Computed values

- cubic PbTiO3 [#221], started as Pmmm: WC (remark: doubtful: it includes the strain energy of another functional's geometry) energy relative to the P4mm structure 15.33 meV/atom
- Cu1 In1 O2 [#33]: PBE+D4 (remark: doubtful: it includes the strain energy of another functional's geometry) energy relative to the P4mm structure -122.4 meV/atom
- cubic CaTiO3 [#221]: DFT-PBEsol energy relative to the P4mm structure 14.76 meV/atom
- Bi1 O3 Sc1 [#160]: DFT-PBEsol energy relative to the P4mm structure -43.16 meV/atom
- cubic BaTiO3 [Pm-3m]: DFT-PBEsol (remark: doubtful: it includes the strain energy of another functional's geometry) energy relative to the P4mm structure 1.14 meV/atom
- Pb2ZrSnO6 [Cm]: SevenNet-0 (machine-learned potential) energy relative to the P4mm structure -4.90 meV/atom
- Ba1 Hf1 S3 [#140]: MACE-MPA-0 (machine-learned potential) energy relative to the P4mm structure -21.27 meV/atom
- MgZnO2 [P3m1]: TPSS (remark: doubtful: it includes the strain energy of another functional's geometry) energy relative to the P4mm structure 25.44 meV/atom
- O3 Pb1 Zr1 [#87]: DFT-PBEsol (remark: doubtful: it includes the strain energy of another functional's geometry) energy relative to the P4mm structure 61.16 meV/atom
- O6 Te1 W1 [#225]: PET-OMAD-S (machine-learned potential) energy relative to the P4mm structure -17.14 meV/atom
- Bi1 Na1 O6 Ru2 [#35]: RPBE (remark: doubtful: it includes the strain energy of another functional's geometry) energy relative to the P4mm structure -0.01 meV/atom
- O3 Sr1 Ti1 [#160]: DFT-r2SCAN (remark: doubtful: it includes the strain energy of another functional's geometry) energy relative to the P4mm structure -0.24 meV/atom